First-principles data

Crystal	Space group	Case	Method	Result
CdO	Fm-3m	(001)-oriented surface, thickness t = 21.2 Å	GGA-PBEsol	⟨dNN⟩ 2.340 Å; slab thickness between the outermost nuclei 18.77 Å; closest atom–atom distance 2.328 Å
NiAs-type CrTe	P6_3/mmc	(11-20)-oriented surface, thickness t = 4.0 Å	LDA	magnetic moment 1.57 μB per atom
YScInN3	Imm2	(010)-oriented surface, thickness t = 4.7 Å	r²SCAN	ionization potential (IP) 3.90 eV
2H-WSSe	-	isolated sheet, 2L	r2SCAN+D3(BJ)	conduction-band effective mass 0.33 m_0